Computed values

Within r2SCAN meta-GGA, KNa2NiO2 (I4/mmm, No. 139) is found to have a bulk modulus of 45 GPa. Within r2SCAN meta-GGA, Ga4GeS7 (Pc, No. 7) is found to have a bulk modulus of 38 GPa.